NiPt3Si4 [P2_1/m, #11] | DFT-r2SCAN | nearest-neighbour bond length d(Ni–Si): 2.32 angstrom | nearest-neighbour bond length d(Pt–Si): 2.36 angstrom
NaPtIO6 [P-31c] | DFT-r2SCAN | average QTAIM atomic volume of Na: 8.6 Å3 | average QTAIM atomic volume of Pt: 12.8 Å3 | average QTAIM atomic volume of I: 9.0 Å3 | average QTAIM atomic volume of O: 14.6 Å3
CuCrTaO6 [P42nm] | r2SCAN+U | hole effective density of states (Nv) at 300 K: 1.4e+20 cm⁻³ | separation of the two highest valence bands in the VBM spin channel: 0.00 eV | ΔE to VB top of opposite spin: 0.44 eV
PdSn2 [I4_1/acd, #142] | DFT-r2SCAN | modulus of rigidity (G): 30.4 GPa | Young's modulus E: 82.3 GPa | lateral contraction ratio ν: 0.35 | density: 8.72 g/cm3 | K: 92.0 GPa | A^U: 0.49
FeNi9Ge2 [P4/mmm, #123] | DFT-r2SCAN | Fermi-level DOS projected onto Fe 3d orbitals (per eV per Fe atom): 0.081 | Fermi-level DOS projected onto Ni 3d orbitals (per eV per Ni atom): 0.52 | Fermi-level DOS projected onto Ge 4s orbitals (per eV per Ge atom): 0.021 | Fermi-level DOS projected onto Ge 4p orbitals (per eV per Ge atom): 0.12
AgPb2US5 [Cmc2_1, #36] | r2SCAN+rVV10 shifted to the HSE06 gap | refractive index at 589 nm for light polarized along a: 3.47 | refractive index along the b axis at 589 nm: 3.60 | refractive index along the c axis at 589 nm: 3.12
Sr2LaBiO6 [R-3] | DFT-HSE06 | calculated band-gap energy: 3.79 eV
AuAsTe [Ima2, #46] | r2SCAN+rVV10 | Te 5s electron count per atom (filled states): 1.9 | occupied Te 5s band center relative to the Fermi level: -11.84 eV | Te 5p electron count per atom (filled states): 4.1 | occupied Te 5p band center relative to the Fermi level: -3.57 eV
NaPb2IrO6 [R3, #146] | DFT-r2SCAN | electric field gradient (EFG) V_zz at sodium nuclei: 0.34 ×10²¹ V/m² | quadrupole asymmetry parameter for sodium: 0.00 | modulus of the sodium nuclear quadrupole coupling e²Qq/h: 0.842 MHz | frequency of the uppermost Na NQR line: 0.421 MHz
Sc3SiTe2 [C2/m, #12] | DFT-r2SCAN | volume per atom: 23.9 A^3/atom
BiScV2O8 [P-3m1, #164] | r2SCAN shifted to the HSE06 gap | lowest photon energy with direct absorption coefficient α_dir ≥ 1 μm⁻¹: 4.25 eV | calculated absorption onset relative to the band gap: 0.27 eV | lowest photon energy with direct absorption coefficient α_dir ≥ 10 μm⁻¹: 4.40 eV | direct absorption coefficient at 589 nm: 0.00 per μm | theoretical maximum power conversion efficiency of a 0.5 μm thick solar cell from direct absorption: 0.0 %
La2RhIr3 [R-3m] | DFT-r2SCAN | N(E_F) including spin-orbit coupling: 0.49 per eV per atom | cohesive energy with SOC: 6.12 eV atom⁻¹
Sr2ZnSbAs [Cmc2_1, #36] | r2SCAN+rVV10 | modulus of rigidity (G): 26.1 GPa | Young's modulus E: 65.3 GPa | lateral contraction ratio ν: 0.25 | density: 4.97 g/cm3 | K: 43.5 GPa | A^U: 0.46
C20H20Cl4CuN14 [P-1] | r2SCAN+rVV10 | average QTAIM atomic volume of Cu: 10.8 Å3 | average QTAIM atomic volume of C: 9.1 Å3 | average QTAIM atomic volume of N: 14.6 Å3 | average QTAIM atomic volume of H: 5.8 Å3 | average QTAIM atomic volume of Cl: 31.2 Å3
Ga2AsS4 [P4/nnc, #126] | DFT-r2SCAN | nearest-neighbour bond length d(Ga–S): 2.28 angstrom | nearest-neighbour bond length d(As–S): 2.62 angstrom
CaIn6Sn [P4/mmm, #123] | DFT-r2SCAN | stiffness matrix element C11: 47.3 GPa | stiffness matrix element C12: 33.8 GPa | stiffness matrix element C13: 41.3 GPa | stiffness matrix element C33: 51.6 GPa | stiffness matrix element C44: 17.2 GPa | stiffness matrix element C66: 9.5 GPa
Ti4SnS8 [R-3m] | DFT-HSE06 | calculated band-gap energy: 0.00 eV
Hf3Ta2Ge3 [P6_3/mcm, #193] | DFT-r2SCAN | ⟨ε_2^inter⟩ (800–2500 nm): 30
Hf2Ti3C4 [C2/m, #12] | DFT-r2SCAN | Hf 5d electron count per atom (filled states): 2.9 | Ti 3d electron count per atom (filled states): 2.7 | occupied Ti 3d band center relative to the Fermi level: -2.79 eV | C 2p electron count per atom (filled states): 3.4 | occupied C 2p band center relative to the Fermi level: -3.23 eV
Ba5Hf2N6 [P-1, #2] | DFT-r2SCAN | stiffness matrix element C11: 108 GPa | stiffness matrix element C12: 39.6 GPa | stiffness matrix element C13: 41.2 GPa | stiffness matrix element C22: 118 GPa | stiffness matrix element C23: 42.3 GPa | stiffness matrix element C33: 91.4 GPa
Lu2FeB6 [Pbam] | DFT-r2SCAN | net magnetic moment μ: 0.00 μ_B/atom
K3Ti2Br9 [P2_1, #4] | r2SCAN+U+rVV10 | average QTAIM atomic volume of K: 23.1 Å3 | average QTAIM atomic volume of Ti: 10.2 Å3 | average QTAIM atomic volume of Br: 37.9 Å3
ThHSI [R3m, #160] | r2SCAN+rVV10 | conduction-band density-of-states effective mass: 5.7 m_0 | N_c at 300 K: 3.4e+20 cm⁻³ | E_CB2 − E_CB1: 0.35 eV | valence-band hole effective mass: 1.1 m_0 | valence-band density-of-states effective mass: 3.4 m_0 | hole effective density of states (Nv) at 300 K: 1.6e+20 cm⁻³
V3Rh6Ga [P21/m] | DFT-r2SCAN | density of states at the Fermi level: 0.54 per eV per atom